Calculated properties

According to ωB97M-V/SMD//B3LYP-D4, the intermediate in the aqueous oxidation of the Si-H bond of Si(OSiH3)(SiH3)2-H (a cluster model of silicon's native oxide) by H2O2 with F⁻ (3 further explicit waters, etchant at 1 mol/L, its parts already together, multistep oxidation; at this point: adduct) has a Wiberg bond index of the Si–H bond to the leaving group of 0.89, an intrinsic atomic orbital (IAO) charge on the Si center of 0.68 e and an intrinsic atomic orbital (IAO) charge of the departing hydrogen of -0.16 e.
At the DD-r2SCAN level, a defect pair of the H interstitial and an O-on-As substitution in GaAs (net spin moment: 0 μB for charge +2, 1 μB for charge +1) (remark: one charge is never the lowest (negative U); other motions may carry the capture; one vibration describes it poorly; such barriers missed their lab check, and real ones can be far lower) shows a Marcus-theory energy barrier to electron capture, initial charge +2 of 0.04 eV.
At the HISS level, a nitrogen–aluminum divacancy in AlN (total magnetic moment 1 μB for q = +3 and 0 μB for q = +2, metastable configuration at q = +2) (remark: the spin is unsure; may be a broken-symmetry spin state; such values missed their lab check) shows a photon energy of vertical emission on electron capture at charge +3, if radiative of 4.84 eV, an E$_{abs}$ for electron photoemission to the conduction band from q = +2 (vertical) of 6.50 eV, a vertical photoluminescence energy for hole capture at charge +2 of 0.11 eV and a vertical photoionization energy for hole emission from charge state +3 of 1.78 eV.
According to transition-state theory on RPBE, a single Au adatom on Fe(100) (remark: the same calculation in r2SCAN+rVV10 missed its lab check on barriers; the prefactor is assumed, and may be tenfold off) has a Γ$_{ex}$ per path for adatom exchange with a surface atom at 25 °C of 0.013 s⁻¹, a Γ$_{ex}$ per path for adatom exchange with a surface atom at 100 °C of 8.6 s⁻¹, a Γ$_{ex}$ per path for adatom exchange with a surface atom at 250 °C of 14000 s⁻¹ and a Γ$_{ex}$ per path for adatom exchange with a surface atom at 400 °C of 880000 s⁻¹.
According to r2SCAN ΔSCF on r2SCAN+rVV10 geometries, a C atom (in C2H5S; bonded to 2 H, C and S) of reacted EtSH (split into C2H5S (on Y) and H (on O)) on pristine bixbyite-type Y$_{2}$O$_{3}$(111) (surface coverage 0.52 nm⁻²) (remark: its lab check passed, but had no case like this; other products may be lower) has a C 1s BE (vs. E$_{vac}$ of the adsorbate-free surface, one-point calibration to experiment) of 290.18 eV.
At the HSE06//r2SCAN+rVV10 level, 4H-SiC(000-1), with one H on each top C atom, after adsorbing 12.2 H per nm² (0.98 nm² cell) (remark: a rebuilt layer, which a real surface needn't reach; on the hexagonally stacked one of this polytype's two terraces; r2SCAN+rVV10 missed its lab check on level shifts) shows a ΔV$_{vac}$ relative to the unmodified surface, referenced to the bulk-like potential in the slab interior of 0.71 eV.
According to DFT (PBEsol), the band of the Si-N stretch of NH2 bonded to Si (one mode per cell) at the reacting site before the step N-MoCl4* + NH3 → N-MoCl3(NH2)* + HCl (earlier: MoCl5 binds at N-H and loses Cl as HCl; one surface proton had also moved) on β-Si3N4(0001) with 6.0 NH2 and 6.0 NH per nm² (1.5 nm² cell) (remark: such values missed their lab check in r2SCAN+rVV10) has a harmonic wavenumber of 886 1/cm.
At the HSE06 ΔSCF on r2SCAN geometries level, an O atom (neighbours Ga at 1.84 Å (which has 4 O), Ga at 2.01 Å (4 O), Zn at 2.05 Å (5 O), Ga at 2.23 Å (5 O); 2.58 Å from the defect) at an O vacancy (charge +2; the missing O was bonded to 3 Ga; nearest metals Ga at 2.1 Å, Ga at 2.6 Å, Ga at 2.7 Å, Ga at 2.9 Å and Ga at 3.8 Å) in amorphous Ga-Zn oxide (Ga:Zn = 5:1) (remark: not checked against measurements; a learned potential made the glass; includes a lasting rearrangement of the glass; without the cell's charged background, about 0.2 eV higher per unit of positive charge) shows an O 1s core-level binding energy shift relative to the O average in the defect-free film of 0.20 eV.
At the HSE06 hybrid DFT level, Mg on B's site next to N on B's site in h-BN [P63/mmc] (at the measured lattice, charge +2, C1 symmetry, atom: the defect's N, with 3 N as neighbours) shows a highest single-atom vibrational wavenumber with all other atoms frozen of 1230 1/cm.
At the transition-state theory on r2SCAN+rVV10 level, the reaction Si-H + HCl → Si-Cl + H2 of one molecule with one Si-H bond in a-Si:H with C_H = 10 at.% (simulation cell: H$_{12}$Si$_{108}$) (one 1.5 Å bond taken for a low-energy product, attacked Si (1 H and 3 Si neighbours) and leaving H (1 Si neighbours)) (remark: not checked against measurements; a learned potential made the glass; no tunnelling or back reaction) shows a lg A at 25 °C (prefactor A in s⁻¹, incl. ZPVE contribution) of 13.5, a log10 of the reaction rate constant k in s⁻¹ at 400 °C, starting from the molecular precursor state beside the bond of 6.6, a lg A at 400 °C (prefactor A in s⁻¹, incl. ZPVE contribution) of 13.1, a log10 of the reaction rate constant k in s⁻¹ at 900 °C, starting from the molecular precursor state beside the bond of 9.3 and a lg A at 900 °C (prefactor A in s⁻¹, incl. ZPVE contribution) of 13.0.
At the RPBE//rev-vdW-DF2 level, the reaction RuOF4* → RuOF3* + F* on Ru(0001) precovered with 4.9 C2H5 per nm² (1.02 nm² cell) (remark: the layer has a lower arrangement that the search missed; the layer rearranges into a higher form than its reference, and a lower one may exist; the search may have missed a lower arrangement of the layer; the barrier may be far too high, as the top wasn't joined to the reactant; any barrier to entering the layer is left out; no saddle, as the path falls straight to the products) shows an apparent activation energy along the proposed path, relative to the reactant in the gas phase of -2.18 eV.
At the ωB97M-V/C-PCM//B3LYP-D4 level, Si–Si bond oxidation by H$_{2}$O$_{2}$ in the presence of HCl in water (SiH(SiH$_{3}$)F-SiH$_{3}$ cluster model of Si) (3 further explicit H2O molecules, [etchant] 1 M, preassociated, alternative path, one-step oxidation pathway) (remark: this method missed its lab check) shows a Δ‡G at 25 °C (greatest increase from the reactants or any preceding local minimum) of 107.7 kJ mol⁻¹.